{"compound": "HfSi₄TaTi₂", "space_group": "Pmmm", "system": "at 12 GPa", "method": "PET-OMat-S (machine-learned potential)", "atomic volume [Å³/atom]": 14.6}
{"compound": "NbO₄Ti", "space_group": "Pca2₁", "system": "-3.6% biaxial strain in the (100) plane", "method": "PBE", "atomic volume [Å³/atom]": 11.4}
{"compound": "HoNi₂Sb₂", "space_group": "P4/nmm", "method": "PBE", "atomic volume [Å³/atom]": 19.4}
{"compound": "HfN₂Ru", "space_group": "P4/mmm", "method": "PET-OMat-S (machine-learned potential)", "atomic volume [Å³/atom]": 10.8}